formula	system	functional	remark	result
amorphous indium gallium zinc oxide with an atomic ratio of In:Ga:Zn = 2:2:1	Ga atom (bonded to 5 O; 2.53 Å from the defect) at interstitial H (charge +1; as a hydroxyl; nearest metals Ga at 2.2 Å, Ga at 2.5 Å, Ga at 2.7 Å, In at 2.8 Å and Ga at 3.3 Å)	LAK on r2SCAN geometries	such values missed their lab check; a learned potential made the glass; the sign means little, as η is near 1	⁷¹Ga quadrupole coupling constant (C_Q) 11.4 MHz
amorphous indium gallium zinc oxide with an atomic ratio of In:Ga:Zn = 1:4:1	Ga atom (bonded to 5 O at 1.88 to 2.06 Å), defect-free, quenched sample 1	r²SCAN	such values missed their lab check; a learned potential made the glass	⁷¹Ga quadrupole coupling constant (C_Q) 26.5 MHz; electric-field-gradient (EFG) asymmetry η 0.17
amorphous form of InGaZnO₄	Ga atom (bonded to 4 O; 3.56 Å from the defect) at an O vacancy holding one H (charge -1; as H on metal; the missing O was bonded to 3 In and 1 Ga; nearest metals In at 2.1 Å, In at 2.3 Å, Ga at 2.4 Å, In at 2.6 Å and Ga at 3.7 Å)	r²SCAN	such values missed their lab check; a learned potential made the glass; metals trap two of the electrons, and in HSE06 such forms are almost never as stable as charge +1	⁷¹Ga quadrupole coupling constant (C_Q) 11.8 MHz; electric-field-gradient (EFG) asymmetry η 0.75
amorphous indium gallium zinc oxide with an atomic ratio of In:Ga:Zn = 3:1:2	Ga atom (neighbours O at 1.94, 1.99, 1.99, 2.11 and 2.13 Å; H at 1.71 Å; nearest metal Ga at 2.87 Å; 1.71 Å from the defect) at an O vacancy holding two H (charge 0; as two H on metals; the missing O was bonded to 2 In and 1 Ga; nearest metals In at 1.8 Å, Ga at 2.1 Å, In at 2.4 Å, Ga at 3.1 Å and Zn at 3.4 Å)	LAK on r2SCAN geometries	such values missed their lab check; a learned potential made the glass; includes a lasting rearrangement of the glass; the sign means little, as η is near 1	⁷¹Ga quadrupole coupling constant (C_Q) 9.5 MHz; electric-field-gradient (EFG) asymmetry η 0.91